Simulation summary

OH-terminated α-cristobalite SiO2(101) with 4.9 single Si-OH groups per nm², band of the O-H stretch of OH bonded to Zr (one mode per cell) at the reacting site after the step Zr-O-H* + Hf(NMe2)4 → Zr-O-Hf(NMe2)3* + HNMe2 (earlier: ZrCl4 binds at O-H and loses Cl as HCl, then H2O replaces the grafted group's Cl with OH, releasing HCl (three times)), 1.6 nm² cell / rev-vdW-DF2 (remark: not checked against measurements; the product may have lower forms) / infrared intensity (per cell, field normal to the surface): 13 km/mol